Crystal & System & Functional & Remark & Base-10 logarithm of the reaction rate in s⁻¹ per unoccupied site, starting from the gaseous reactant at 1 Torr and 250 °C & Base-10 logarithm of the reaction rate in s⁻¹ per unoccupied site, starting from the gaseous reactant at 1 Torr and 600 °C \\
\hline
α-cristobalite SiO$_2$(101) with 4.9 NH$_2$ per 100 Å² & etch step (*O)SiF3 + HCl(g) → *OH + SiClF3(g) (HCl breaking the last Si-O back bond; once the site has reacted with 2 HF), simulation cell of 1.63 nm² & transition-state theory on r2SCAN+rVV10 & this method missed its lab check on barriers; a higher saddle may lie on the way; the surface is metastable, as it has a lower form & -6.4 & -3.0 \\